Simulation summary

At the r²SCAN level, the UAu2Al (100) surface (Pnma) (terminated by U over Al) shows a half the trace of the surface stress tensor (tensile positive) of 1.3 N/m.
According to r2SCAN+rVV10, the (10-1) surface of TiSe3 (P21/m) (ending in Se over 2 Se) has a half the trace of the surface stress tensor (tensile positive) of 0.1 N/m.
According to r²SCAN, the PtAs2 (100) surface (Pa-3) (terminated by As over Pt) has a half the trace of the surface stress tensor (tensile positive) of -1.0 N/m.
At the r2SCAN+rVV10 level, the (100) surface of HgCd2Te2Se (Cmc21) (ending in Te over Cd) shows a half the trace of the surface stress tensor (tensile positive) of 0.6 N/m.
At the r2SCAN+rVV10 level, the (001) surface of Rb2AgNbS4 (Fddd) (ending in Rb over 2 S) shows a half the trace of the surface stress tensor (tensile positive) of 0.1 N/m.
At the r²SCAN level, the ZrVP (100) surface (Pnma) (terminated by P over V) shows a half the trace of the surface stress tensor (tensile positive) of 1.8 N/m.
At the r²SCAN level, the hexagonal Fe3Sn (10-10) surface (terminated by Sn over Fe) shows a half the trace of the surface stress tensor (tensile positive) of 2.0 N/m.
According to r²SCAN, the PtGeSe (100) surface (Pca21) (terminated by GeSe over Pt) has a half the trace of the surface stress tensor (tensile positive) of -0.4 N/m.
According to r²SCAN, the Sc2Mn3Ru (001) surface (C2/m) (terminated by half a plane of Ru over Sc) has a half the trace of the surface stress tensor (tensile positive) of 0.2 N/m.
At the r²SCAN level, the WB4 (10-10) surface (P63/mmc) (terminated by WB4 over WB4) shows a half the trace of the surface stress tensor (tensile positive) of 1.5 N/m.
According to r²SCAN, the SrSi2O5 (001) surface (Cmce) (terminated by Sr over 2 O) has a half the trace of the surface stress tensor (tensile positive) of 0.0 N/m.
According to r²SCAN, the MgAu5Ga (001) surface (P4/mmm) (terminated by half a plane of Ga over 2 Au) has a half the trace of the surface stress tensor (tensile positive) of 2.4 N/m.